Compound & Case & Method & Remark & Result \\
\hline
interstitial H near the interface of Al2O3 on cation-terminated In0.5Ga0.5As(001) & 0.1 Å into the amorphous Al2O3 from interface 1, the upper cation-terminated (001) face of In0.5Ga0.5As against Al2O3, bonded to 1 O at charge +1, bonded to 1 O at charge -1, Fermi level at the VBM of In0.5Ga0.5As, against H2 molecules & HSE06 hybrid DFT & one site in one model; not checked against measurements & formation energy of the defect with charge q = +1 -0.67 eV \\
polar orthorhombic (Pca21) ZrO2 with Al on 3.12% of the cation sites and H on 1.56% of the anion sites & stress-free, one quasi-random Zr31AlO63H cell & DFT-LDA & not checked against measurements & K_VRH 218 GPa; polycrystalline shear modulus in the Hill approximation 107 GPa \\